Simulation summary

compound  functional  remark  result
2D heterostructure YOI/MoSTe  HSE06 with r²SCAN's spin-orbit shift  -  calculated band gap of MoSTe 1.49 eV; calculated band gap of YOI 4.44 eV
GeH on In2Se3-up  HSE06 with r²SCAN's spin-orbit shift  unreliable, as it has next to no gap  calculated band gap of In2Se3-up 1.50 eV; calculated band gap of GeH 1.95 eV
2D heterostructure MoSSe/PtTeS  HSE06 with r²SCAN's spin-orbit shift  -  calculated band gap of PtTeS 1.23 eV; calculated band gap of MoSSe 1.94 eV
2D heterostructure SrFI/SnS2  HSE06 with r²SCAN's spin-orbit shift  -  calculated band gap of SnS2 2.46 eV; calculated band gap of SrFI 5.42 eV
2D heterostructure HfNI/Mo0.75W0.25S2  HSE06 with r²SCAN's spin-orbit shift  -  calculated band gap of Mo0.75W0.25S2 2.06 eV; calculated band gap of HfNI 1.37 eV
2D heterostructure SnSb2Te4/WSTe  HSE06 with r²SCAN's spin-orbit shift  -  calculated band gap of WSTe 1.65 eV; calculated band gap of SnSb2Te4 0.585 eV
2D heterostructure PtTe2/MoO3  HSE06 with r²SCAN's spin-orbit shift  unreliable, as it has next to no gap  calculated band gap of MoO3 3.04 eV; calculated band gap of PtTe2 0.646 eV
2D heterostructure SrFI/MoTeSe  HSE06 with r²SCAN's spin-orbit shift  -  calculated band gap of MoTeSe 1.59 eV; calculated band gap of SrFI 5.42 eV